Computed values

| formula | symmetry | theory | remark | calculated E<sub>g</sub> [eV] |
|---|---|---|---|---|
| triclinic C<sub>24</sub>H<sub>24</sub>MnN<sub>6</sub>O<sub>8</sub>S<sub>2</sub> | P-1, triclinic | r2SCAN+rVV10 | - | 1.38 |
| tetragonal Ti<sub>4</sub>Co<sub>5</sub>Ni | P4/mmm, tetragonal | DFT (r2SCAN) | - | 0.00 |
| tetragonal BaPm<sub>2</sub>PtO<sub>5</sub> | P4/mbm, tetragonal | DFT (r2SCAN) | 4f levels left out | 2.88 |
| monoclinic C<sub>10</sub>H<sub>16</sub>N<sub>4</sub>O<sub>5</sub> | C2/c, monoclinic | hybrid DFT (HSE06) | - | 4.92 |
| Na7Co2O6 | Cc | hybrid DFT (HSE06) | - | 2.18 |
| Sr6Cr2RuO12 | P-1 | hybrid DFT (HSE06) | - | 0.67 |
| Lu3Pt | Pnma | DFT (r2SCAN) | - | 0.00 |
| tetragonal BaAcNpN<sub>4</sub> | I4mm, tetragonal | hybrid DFT (HSE06) | - | 1.63 |